Computed values

## rhombohedral In2BiS (R-3m, no. 166)
PET-OMat-S (machine-learned potential) results
C44: 13.83 GPa
νH: 0.408
polycrystalline longitudinal elastic wave velocity vl: 2.775 km s⁻¹
speed of sound (shear waves, polycrystal): 1.091 km s⁻¹
Debye temperature from elastic constants: 122.0 K